Computed values

| Formula | Symmetry | Case | Method | Strain energy per atom [meV/atom] | Uniaxial tensile stress (negative in compression) [GPa] |
|---|---|---|---|---|---|
| FeCo₃Al₂ | P4/mmm | [001] axis strained uniaxially by +1% | MACE-MPA-0 (machine-learned potential) | 0.667 | 1.824 |